Simulation summary

otherwise H-covered Si(001)-2×1, band of the wag of GeH2 bonded to two Si (mixed with the twist of GeH2 bonded to two Si; one mode per cell) at the reacting site before the step Cl* + H* → HCl(g) (with both atoms from the first of two neighbouring top atoms that aren't dimerised (SiH-Cl and GeH-H); each site atom also has an outer H), 2.4 nm² cell | DFT-PBEsol (remark: not checked against measurements) | absolute IR intensity A per cell (E-field perpendicular to the surface) 0.0 km/mol
α-cristobalite SiO2(101) with 4.9 single silanols per nm², band of the C-C stretch of CH bonded to two C and Hf (mixed with the bend of CH bonded to two C and Hf; the 2nd highest in wavenumber of 3 such; 6 modes per cell) at the reacting site after the step O-H* + Hf(MeCp)2Me(OMe) → O-Hf(MeCp)2(OMe)* + CH4, 1.6 nm² cell | DFT-PBEsol (remark: not checked against measurements; the product may have lower forms) | absolute IR intensity A per cell (E-field perpendicular to the surface) 5.8 km/mol